First-principles data

a (0 0 1)-oriented orthorhombic Ti₃Rh surface (Cmcm, no. 63) (4.4 Å slab) was studied in vdW-DF3-opt1 (remark: doubtful: it includes the strain energy of another functional's geometry), where its surface energy per unit area equals 2.2 J m-2.

a (1 0 1)-oriented tetragonal Sc₅Si₃ surface (I4/mcm, no. 140) (7.1 Å slab) was studied in DFT-HSE06 (remark: doubtful: it includes the strain energy of another functional's geometry), where its surface energy per unit area equals 1.4 J m-2.

a (0 1 0)-oriented orthorhombic Fe₃Ni₄ surface (Immm, no. 71) (8.8 Å slab) was studied in DFT (LDA) (remark: doubtful: it includes the strain energy of another functional's geometry), where its surface energy per unit area equals 3.4 J m-2.

Within SevenNet-0 (machine-learned potential), a (1 1 0)-oriented tetragonal MgLaYAg surface (P4mm, no. 99) (7.9 Å slab) is found to have a surface energy per unit area of 0.6 J m-2.

Within MS-PBEl, a (0001)-oriented rhombohedral Co₂Se₃ surface (R3̄c, no. 167) (5.2 Å slab) (remark: doubtful: it includes the strain energy of another functional's geometry) is found to have a surface energy per unit area of 0.7 J m-2.

Within HISS, the (001) surface of B19 MoRh (Pmma) (9.6 Å film) (remark: doubtful: it includes the strain energy of another functional's geometry) is found to have a surface energy per unit area of 2.5 J m-2.

Within DFT-PBEsol, a (1 0 0)-oriented tetragonal EuCrO₄ surface (I4₁/amd, no. 141) (10.9 Å slab) is found to have a surface energy per unit area of 0.4 J m-2.

a (1 0 0)-oriented tetragonal TaW₄Mo₄ surface (I4/mmm, no. 139) (18.9 Å slab) was studied in DFT-HSE06 (remark: doubtful: it includes the strain energy of another functional's geometry), where its surface energy per unit area equals 4.1 J m-2.

a (1 0 0)-oriented tetragonal HfCuGe₂ surface (P4/nmm, no. 129) (5.6 Å slab) was studied in HISS+SOC (remark: doubtful: it includes the strain energy of another functional's geometry), where its surface energy per unit area equals 2.0 J m-2.

The (11-20) surface of Ga3Al2PSb4 (R3m) (6.4 Å film) was studied in AM05 (remark: doubtful: it includes the strain energy of another functional's geometry), where its surface energy per unit area equals 0.6 J m-2.

Within r2SCAN+D3(BJ)-ATM, a (1 0 0)-oriented tetragonal Cu₈Al surface (I4/mmm, no. 139) (7.6 Å slab) is found to have a surface energy per unit area of 2.0 J m-2.

a (1 0 0)-oriented tetragonal LuZnSn₂ surface (P4/nmm, no. 129) (6.4 Å slab) was studied in DFT-PBEsol, where its surface energy per unit area equals 1.1 J m-2.

Within DFT-HSE06, the (010) surface of Sc2InAl2N5 (Imm2) (8.8 Å film) is found to have a surface energy per unit area of 1.0 J m-2.

a (0 0 1)-oriented monoclinic MnFe₃Ni₂ surface (C2/m, no. 12) (5.2 Å slab) was studied in MACE-MPA-0 (machine-learned potential), where its surface energy per unit area equals 2.4 J m-2.

Within DFT-PBEsol, a (0 0 1)-oriented tetragonal ScNi₄As₂ surface (P4₂/mnm, no. 136) (5.6 Å slab) is found to have a surface energy per unit area of 1.9 J m-2.

The (110) surface of Hf3Ru2Ir (P4/mmm) (9.2 Å film) was studied in rev-vdW-DF2 (remark: doubtful: it includes the strain energy of another functional's geometry), where its surface energy per unit area equals 2.2 J m-2.